reaction Ru(cymene)(tmm)* + O* → Ru(cymene)* + CH2C(CH2)CH2O* on Ru(0001), cymene: p-cymene, tmm: trimethylenemethane / RPBE//rev-vdW-DF2 (remark: the path may rise further; only an estimate, as no saddle converged; the top lies below the separated reactants or products) / activation barrier from the separately adsorbed reactants: -0.05 eV
reaction H2* + Cl* → HCl* + H* on Si-terminated hexagonal MoSi2(10-11) / optB88-vdW//rev-vdW-DF2 (remark: the same calculation in rev-vdW-DF2 missed its lab check; the surface itself rearranges) / activation barrier from the separately adsorbed reactants: 1.22 eV